Calculated properties

ordered Hf0.5Zr0.5O2 (No. 7), Sc_{Hf}–Sc_{Hf} center, polar orthorhombic phase, Hf and Zr in alternate (001) planes, charge -1, spin 1/2, about C1 symmetry, nucleus: Sc with 7 O at 2.11 to 2.31 Å, part of the defect, 2.15 Å from the atom with the most spin by DD-PBE0 on HSE06 geometries (remark: not checked against measurements; this charge is never the stable one; the sign means little, as η is near 1) -> quadrupole coupling eQVzz/h of ⁴⁵Sc -9.05 MHz
4H-silicon carbide, Sc_{Si}–O_{C} center, 4H polytype, charge 0, spin 1/2, on the hexagonal site of C and the quasi-cubic site of Si, about C1 symmetry, nucleus: Sc with 1 O at 2.05 Å and 3 C at 2.11 to 2.15 Å, part of the defect, 3.05 Å from the atom with the most spin by HSE06 (remark: not checked against measurements) -> quadrupole coupling eQVzz/h of ⁴⁵Sc 14.0 MHz, field-gradient asymmetry η 0.30
monoclinic zirconium dioxide, Sc_{Zr} defect, charge +1, spin 1, about C1 symmetry, nucleus: Sc with 7 O at 2.10 to 2.22 Å, part of the defect, 2.16 Å from the atom with the most spin by HSE06 (remark: not checked against measurements; a lower, rearranged state exists; the sign means little, as η is near 1) -> quadrupole coupling eQVzz/h of ⁴⁵Sc 9.31 MHz, field-gradient asymmetry η 0.98
HfO2 (hafnia) (No. 29), H_{i}–Sc_{Hf} center, charge -1, spin 1/2, about C1 symmetry, nucleus: Sc with 7 O at 2.11 to 2.31 Å and 1 H at 2.39 Å, part of the defect, 2.39 Å from the atom with the most spin by r2SCAN on HSE06 geometries (remark: not checked against measurements; this charge is never the stable one; the electron may be partly the host's own) -> quadrupole coupling eQVzz/h of ⁴⁵Sc -10.3 MHz
AlN (aluminum nitride), Sc_{Al}–S_{N} center, charge 0, spin 1/2, about Cs symmetry, nucleus: Sc with 4 N at 2.05 to 2.46 Å and 1 S at 2.39 Å, part of the defect and with the most spin by HSE06 (remark: not checked against measurements) -> quadrupole coupling eQVzz/h of ⁴⁵Sc -21.4 MHz, field-gradient asymmetry η 0.27
rutile SnO2 (P42/mnm), Sc on Sn's site, charge +1, spin 1, about C2v symmetry, nucleus: Sc with 6 O at 2.01 to 2.27 Å, part of the defect, 2.27 Å from the atom with the most spin by PBEsol on HSE06 geometries (remark: not checked against measurements; not a gapped ground state in this method) -> quadrupole coupling eQVzz/h of ⁴⁵Sc -26.2 MHz
MgO (magnesia), H_{i}–Sc_{Mg} center, charge +1, spin 1/2, about C3v symmetry, nucleus: Sc with 1 H at 1.93 Å and 6 O at 2.11 to 2.13 Å, part of the defect, 1.93 Å from the atom with the most spin by DD-PBE0 on HSE06 geometries (remark: not checked against measurements; this charge is never the stable one) -> quadrupole coupling eQVzz/h of ⁴⁵Sc 3.73 MHz